First-principles data

## pair of bare Cu(111) and, as its reference, amorphous Al$_{2}$O$_{3}$ with 7.2 OH/nm², initial uptake of isopropoxodimethylaluminium after the inhibitor acetic acid (100 Pa; a layer with a one-molecule gap in each cell wherever it stays), precursor at 10 Pa
transition-state theory on optB88-vdW//r2SCAN+rVV10 (no better than guessing on published processes) results
remark: r2SCAN+rVV10 missed its lab check on sticking probabilities; first steps on ideal surfaces, not a film's selectivity; one patch of a glass that a learned potential made; the slab has a lower form; this approach missed its lab check on selectivity; uptake on Al2O3 may be too low; uptake on Cu(111) may be too low
decadic logarithm of the uptake rate ratio r(Cu(111))/r(Al$_{2}$O$_{3}$) at 250 °C: 6.3
decadic logarithm of the uptake rate ratio r(Cu(111))/r(Al$_{2}$O$_{3}$) at 350 °C: 4.8